{"compound": "BaCrO5Sr2", "space_group": "I4/mcm", "system": "temperature: 600", "method": "Boltzmann equation in PET-OMat, on a structure that the potential relaxed and DFT didn't", "phonon ⟨Γ/ω⟩ at 600 K (MLIP, BTE) [%]": 19.50}
{"compound": "BIr2", "space_group": "P6_3/mmc", "method": "Eliashberg theory (on r2SCAN's linear response, with PBEsol's spin-orbit correction)", "Sommerfeld coefficient γ (r2SCAN, SOC-corrected where applicable) [mJ/(mol K²)]": 7.47, "r2SCAN superconducting critical temperature from the anisotropic Eliashberg equations with any spin–orbit coupling (SOC) correction applied [K]": 4.4, "total EPC strength": 0.71, "superconducting transition temperature from isotropic Eliashberg theory [K]": 4.0, "superconducting gap variation across the Fermi surface (r2SCAN, SOC-corrected where applicable) [%]": 44, "r2SCAN London penetration depth λL in the clean limit, including any SOC correction [nm]": 36}
{"compound": "Ba4LaO5(001) surface", "space_group": "I4", "method": "r2SCAN", "surface energy [J/m2]": 0.43}
{"compound": "Al4MgN10Ti5", "space_group": "P3m1", "method": "r2SCAN", "ρ_calc [g cm⁻³]": 4.29, "decomposition energy (negative if stable) [meV/atom]": 32, "energy of cohesion [eV/atom]": 6.09, "N(EF) [per eV per atom]": 0.22}